Computed values

SiFN(CH3)2(ads) → N(CH3)2(ads) + SiF(ads) on TaSi2(10-12) with Si termination
functional: RPBE//rev-vdW-DF2
forward barrier E_a,fwd, referenced to the adsorbed reactant: 0.30 eV

AlHI2 on Mo(110)
functional: r2SCAN+rVV10//rev-vdW-DF2
remark: the same calculation in rev-vdW-DF2 missed its lab check on binding energies; a bond is so stretched that an adsorbate may be little more than its pieces; some starts fell apart, so it may be short-lived
harmonic Gibbs free energy of adsorption at 10 Pa and 200 °C: -3.25 eV
harmonic Gibbs free energy of adsorption at 10 Pa and 300 °C: -2.98 eV
harmonic Gibbs free energy of adsorption at 10 Pa and 400 °C: -2.72 eV

N on O's site in amorphous InGaZnO4 of low density (5.24 g/cm³), mean over sites
functional: HSE06 (relaxed in HSE06)
remark: a learned potential made the glass; not checked against measurements, and a related check on crystals missed; the RPA puts such levels lower in energy
(+/-) transition level below the conduction band: 1.10 eV

La impurity replacing Hf at the 180° DW on (010) in the polar o-phase (Pca2_1) of HfO2, with the tetragonal pattern reversed and the polar layers in register, which is locally Pbca, charge -1, defect at (0, 0, 0) of the non-polar parent's cell, one defect per 53 Å² of wall, wall moving with oxygen staying in its cation tetrahedron
functional: r2SCAN+rVV10
remark: not checked against measurements
energy barrier for moving the defect-free domain wall over the same wall area: 2.124 eV

gaseous tris(dimethylamido)aluminium dimer ([Al(NMe2)3]2), C atom (bonded to 3 H and N; C-N 1.48 Å; one of 4 alike), in the isolated-molecule limit
functional: RPBE ΔSCF on r2SCAN+rVV10 geometries
remark: its lab check passed, but lacked some of these elements
C 1s core-electron binding energy (CEBE) relative to vacuum after calibration to a single measured line: 291.10 eV
carbon 1s core-electron binding energy shift (ΔCEBE) from C bonded to 4 H in gaseous CH4: 0.26 eV

an O vacancy near the interface of SiO2 on 4H-SiC(1-100), 5.5 Å into the amorphous SiO2 from interface 2, at a site bonded to 2 Si
functional: HSE
remark: one site in one model; this method missed its lab check
(+2/0) charge transition level above the VBM of 4H-SiC: 0.53 eV
+2/0 ionization level below the CBM of 4H-SiC: 2.61 eV
Fermi level above the amorphous SiO2 VBM at which charge states +2 and 0 have equal formation energy: 2.88 eV
E_C − E_t (+2/0, a-SiO2): 4.59 eV

amorphous HfO2 with 6.7 OH/nm², reaction O-H* + HfI4 → O-HfI3* + HI at a full inhibitor layer of butanethiol (bound by BuSH + OH* → C4H9S* + H2O; 3.3 per nm²), 1.19 nm² slab cell, gas phase at 10 Pa
functional: transition-state theory on rev-vdW-DF2//r2SCAN+rVV10
remark: not checked against measurements; one patch of a glass that a learned potential made; with estimated vibrations
log k (base 10, k in s⁻¹) for the surface reaction from the adsorbed state at 250 °C: -0.2

thermal RhSi ALD (first pulse: RhH(PF3)4, second pulse: Si3H8, substrate: Si-terminated RhSi(011), prototype: MnP, axes: b < a < c), doses: 10 Pa for 2 s then 100 Pa for 10 s, with 5 s purges
functional: a mean-field microkinetic model on rev-vdW-DF2 (worse than guessing on published processes)
remark: this model missed its lab check; growth from the precursor alone may be false; no growth of RhSi; that may be false, as this functional puts deposition too far uphill; not yet steady
net growth per cycle (GPC) of Rh at 200 °C: 0.026 atoms/nm²
net growth per cycle (GPC) of Si at 200 °C: 0.035 atoms/nm²
net growth per cycle (GPC) of Rh at 400 °C: 0.095 atoms/nm²
net growth per cycle (GPC) of Si at 400 °C: 0.13 atoms/nm²

gaseous SeH(iPr)
functional: PBE0-D3(BJ)
R(Se-H), central atom-ligand: 1.466 Å
R(Se-C), central atom-ligand: 1.971 Å
IAO atomic charge at the Se centre: -0.06 e
QTAIM charge on the central Se: 0.13 e

Br on S's site in free-standing monolayer 2H-MoS2
functional: HSE
remark: a lower bound, as the guest's own compounds aren't counted; not checked against measurements
ΔH_f(q = 0), Mo-rich, Br referenced to its elemental solid: 0.28 eV
ΔH_f(q = 0), S-rich, Br referenced to its elemental solid: 1.75 eV

Co-substituted Σ5 (310)[001] STGB (Ru site) of CsCl-type RuAl, 3.55 solutes per nm² of boundary
functional: LDA + Landauer transport
remark: the same calculation in r2SCAN missed its lab check on pure metals' clean boundaries; what a magnetic solute adds depends strongly on the functional; may not be converged
additional specific resistance due to the solute: -0.19 fΩ m²
Sharvin-corrected specific resistance: 2.03 fΩ m²
mean reflection coefficient for electrons: 72.8 %
Landauer conductance per unit area: 0.3580 ×10¹⁵ S/m²

otherwise H-saturated Si(110), reaction SnH4(g) → SnH3* + H* (dissociative adsorption) at two top atoms that surface each other across a trough (bare Si and bare Si), 1.25 nm² slab cell
functional: HSE06-D3(BJ)//r2SCAN+rVV10
remark: not checked against measurements
adsorption energy before reaction (negative if bound): -0.37 eV
reaction energy ΔE, separated reactants → product: -2.88 eV

cubic gallium phosphide, Ta(i)
functional: HSE
remark: a lower state may be missing; this method missed its lab check on levels
spectral width of the emission at T = 300 K (e⁻ capture, initial q = +2): 0.24 eV

2L PtSe2 with antiparallel AbC-AcB stacking order, compressive normal stress of 1 GPa across the layers, letters run bottom to top, capital letters denote anions
functional: rev-vdW-DF2
remark: not checked against measurements
VBM relative to the vacuum level above: -5.158 eV
CB edge position vs. top vacuum level: -4.731 eV

B at the (10-11)[1-210] symmetric tilt grain boundary in hcp Ru, one solute atom per 0.66 nm²
functional: RPBE
remark: the same calculation in r2SCAN missed its lab check
minimum segregation energy over all sites, relative to an interstitial site in bulk Ru (negative if bound): -0.46 eV

elementary step SiHCl3* → SiHCl2* + Cl* at the Ni/Si-terminated (111) surface of NiSi
functional: optB88-vdW//rev-vdW-DF2
remark: the same calculation in rev-vdW-DF2 missed its lab check; a lower path, on which other bonds change too, may exist
forward barrier E_a,fwd, referenced to the adsorbed reactant: 0.75 eV
saddle-point energy with respect to the gaseous reactant: 0.25 eV

OH⁻-induced rupture of the Si–H bond of Si(OH)F2-H in aqueous media, 3 additional explicit water molecules, 1 M etchant, associative mechanism
functional: ωB97M-V/SMD//B3LYP-D4
remark: this method missed its lab check
ΔG of the reactant complex vs. separated reactants (25 °C): -37.2 kJ mol⁻¹
Gibbs activation energy ΔG‡ of TS1 measured from the separate reactants (2 H transfers with formation of the Si-O bond, 25 °C): 17.3 kJ mol⁻¹
Gibbs free energy of the first intermediate (adduct) relative to the separated reactants at 25 °C: -55.5 kJ mol⁻¹
Gibbs free energy of TS2 (Si–H bond cleavage) relative to the separated reactants at 25 °C: 18.6 kJ mol⁻¹
free energy of intermediate 2, with the bond cleaved and a new group on the centre, relative to the isolated reactants at 25 °C: 4.9 kJ mol⁻¹
G(TS3, 2 H transfers) − ΣG(isolated reactants) at 25 °C: 11.2 kJ mol⁻¹

Ag self-diffusion in bulk fcc Ag
functional: RPBE
remark: the same calculation in r2SCAN missed its lab check
E_f(V_Ag): 0.66 eV
self-interstitial formation energy E_f^SIA of Ag: 2.56 eV

gaseous bis(tert-butylimido)bis(dimethylamido)tungsten (W(NtBu)2(NMe2)2), N atom (bonded to 2 C and W; one of 2 alike), in the isolated-molecule limit
functional: r2SCAN ΔSCF on r2SCAN+rVV10 geometries
remark: its lab check passed, but lacked some of these elements
N 1s core-electron binding energy (CEBE) relative to vacuum after calibration to a single measured line: 403.32 eV
nitrogen 1s core-electron binding energy shift (ΔCEBE) from N bonded to 3 H in gaseous NH3: -2.20 eV
initial-state N 1s chemical shift referenced to N bonded to 3 H atoms in the free NH3 molecule: 0.28 eV
final-state effect on the N 1s core-electron binding energy shift from N bonded to 3 H in gaseous NH3: -2.48 eV

pristine tungsten (110) substrate, surface W atom (bonded to H and 10 W, and to B of the adsorbate; 0.1 Å above the adsorbate-free surface's top heavy atom; one of 2 alike) beside intact adsorbed B2H6, 0.88 nm⁻² coverage
functional: r2SCAN ΔSCF on r2SCAN+rVV10 geometries
remark: its lab check passed, but had no case like this; partly dissociated, with a bond stretched by over 18%; at best metastable, as a reacted form is lower
W 4f7/2 XPS peak position on a Fermi-referenced binding-energy scale calibrated with one measured line: 31.08 eV
ΔE_B(W 4f7/2) relative to the substrate line: -0.31 eV
W 4f7/2 initial-state shift vs. the substrate line: -0.23 eV
final-state contribution to the W 4f7/2 core-level shift relative to the substrate peak: -0.08 eV

NH3* + O* → NH2* + OH* on the Si-terminated C49-TiSi2(021) surface (lattice parameters a < c < b)
functional: harmonic transition-state theory on RPBE//rev-vdW-DF2
log10(k_f/s⁻¹) at 200 °C, per site at unit coverages: 10.9
log10(k_f/s⁻¹) at 300 °C, per site at unit coverages: 11.2
log10(k_f/s⁻¹) at 400 °C, per site at unit coverages: 11.4
log10 of the backward rate constant in site⁻¹ s⁻¹ at 300 °C and unit coverages: 5.9

single S_Rh defect on a site 0.7 Å under the stepped (211) surface of Rh, S shifts off the site during geometry optimization
functional: r2SCAN+rVV10 on rescaled rev-vdW-DF2 geometries
remark: the same calculation in rev-vdW-DF2 missed its lab check on pure metals; the slab may have a lower magnetic state; metastable, as a structure with a displaced host atom lies over 1 eV lower; reference state: run without spin, though it may be magnetic
E_seg (vs. equivalent site 4.5 Å deep, negative when this site is preferred): -2.22 eV

stack of monoclinic HfO2(010) between TiN(001) electrodes with 7.5 more O per nm², interface ID: 1
functional: r²SCAN
remark: one small model of the interface; the same calculation in HSE06 failed its lab check
E_CBM(oxide) − E_F: 1.93 eV

fourth transition state in the aqueous cleavage of the Si-N bond of Si(NH2)(OH)2-NHSiH3 (a cluster model of silicon nitride) by OH⁻, 3 further explicit waters, etchant at 1 mol/L, associative path; at this point: H transfer
functional: ωB97M-V/SMD//B3LYP-D4
Si(central)–N(leaving) Wiberg index: 0.47
partial charge on the central Si from IAO population analysis: 1.79 e
charge of the departing N atom in the intrinsic atomic orbital basis: -1.04 e